First-principles data

CaIn<sub>2</sub>Te<sub>4</sub> [Cccm] was studied in TASK, where its hole effective mass (harmonic mean over directions) equals 0.491 m0.
RbTaO<sub>3</sub> [Cmmm] was studied in r2SCAN (remark: doubtful), where its hole effective mass (harmonic mean over directions) equals 2.195 m0.
Within PBEsol, AgAuCuNbTe<sub>4</sub> [P222] is found to have a hole effective mass (harmonic mean over directions) of 0.373 m0, a Hill-averaged shear modulus G<sub>H</sub> of 17.04 GPa, a polycrystalline Young's modulus (Hill) of 42.95 GPa, a Poisson's ratio (Voigt–Reuss–Hill average) of 0.260 and a polycrystalline longitudinal sound velocity of 2.724 km/s.
Within PBEsol, LiAg<sub>2</sub>Sc<sub>3</sub>O<sub>6</sub> [C2/m] (remark: doubtful) is found to have a hole effective mass (harmonic mean over directions) of 2.183 m0.
Within HLE17, ordered Mg<sub>0.5</sub>Cd<sub>0.5</sub>O [R3m] (remark: doubtful) is found to have a hole effective mass (harmonic mean over directions) of 1.121 m0.
Within GAM, GeSnS<sub>2</sub>Se<sub>2</sub> [Cm] (remark: doubtful) is found to have a hole effective mass (harmonic mean over directions) of 0.628 m0.
Within HSEsol, BTaO4 [F-43m] (remark: doubtful) is found to have a hole effective mass (harmonic mean over directions) of 1.802 m0.
NaLi<sub>3</sub>Be<sub>2</sub>Te<sub>4</sub> [Cm] was studied in r2SCAN, where its hole effective mass (harmonic mean over directions) equals 0.500 m0 and its highest zone-center phonon frequency of the computed cell equals 443.4 1/cm.
KB<sub>3</sub>S<sub>5</sub> [P1] was studied in r²SCAN+D3(BJ) (remark: doubtful), where its hole effective mass (harmonic mean over directions) equals 4.396 m0.
SnAs<sub>2</sub>Se<sub>4</sub> [R-3m] was studied in r²SCAN+rVV10, where its hole effective mass (harmonic mean over directions) equals 0.231 m0.
Within r²SCAN+rVV10, SiC2O4 [C2/c] (remark: doubtful) is found to have a hole effective mass (harmonic mean over directions) of 3.194 m0.
Tl2BiOF5 [I4mm] was studied in TASK (remark: doubtful), where its hole effective mass (harmonic mean over directions) equals 2.349 m0.
LuScO<sub>2</sub>S [P4mm] was studied in PBEsol (remark: doubtful), where its hole effective mass (harmonic mean over directions) equals 1.000 m0.
Within r2SCAN, CdIn2SiO6 [R-3] is found to have a hole effective mass (harmonic mean over directions) of 1.586 m0.
Within PBEsol, LuSc2Ga2N5 [R-3m] is found to have a hole effective mass (harmonic mean over directions) of 0.581 m0, a Hill-averaged shear modulus G<sub>H</sub> of 97.20 GPa, a polycrystalline Young's modulus (Hill) of 252.6 GPa, a C<sub>11</sub> of 395.9 GPa and a C<sub>12</sub> of 137.9 GPa.
Li<sub>2</sub>LaYTe<sub>4</sub> [P2/m] was studied in mBJ, where its hole effective mass (harmonic mean over directions) equals 0.702 m0.
CdZnHg2STe3 [Amm2] was studied in r2SCAN (remark: doubtful: the gap is so narrow that the bands may be inverted), where its hole effective mass (harmonic mean over directions) equals 0.076 m0.
Within BLYP, Ba<sub>3</sub>Zn<sub>3</sub>AsP<sub>2</sub>H<sub>3</sub> [R3] is found to have a hole effective mass (harmonic mean over directions) of 0.259 m0.
BaSrScNbO6 [Cm] was studied in HLE16 (remark: doubtful), where its hole effective mass (harmonic mean over directions) equals 2.328 m0.
CaIn2O4 [P21/m] was studied in LMBJ (remark: doubtful), where its hole effective mass (harmonic mean over directions) equals 2.381 m0.
MgMn<sub>2</sub>O<sub>8</sub> [P-3m1] was studied in optB88-vdW, where its hole effective mass (harmonic mean over directions) equals 2.570 m0.
SrTl<sub>2</sub>O<sub>2</sub> [R-3m] was studied in r²SCAN+D3(BJ) (remark: doubtful), where its hole effective mass (harmonic mean over directions) equals 0.692 m0.
AgAlSeTe [Cc] was studied in LDA, where its hole effective mass (harmonic mean over directions) equals 0.244 m0.
Within optB88-vdW, LaSbS<sub>2</sub>F<sub>2</sub> [Pmn2<sub>1</sub>] (remark: doubtful) is found to have a hole effective mass (harmonic mean over directions) of 1.541 m0.